Computed values

1. cubic ordered Ga0.25Al0.75P [No. 215], iron interstitial, ordered phase of the alloy: r2SCAN meta-GGA Bader charge of the Fe atom in charge state +3 0.82 e, Bader charge of the Fe atom in charge state +2 0.74 e, Bader charge of the Fe atom in charge state +1 0.48 e, Bader charge of the Fe atom in charge state 0 0.05 e
2. rhombohedral AlLaO3 [No. 167], iron substitutional on aluminum: r2SCAN meta-GGA Bader charge of the Fe atom in charge state +2 1.98 e, Bader charge of the Fe atom in charge state 0 1.86 e, Bader charge of the Fe atom in charge state -1 1.44 e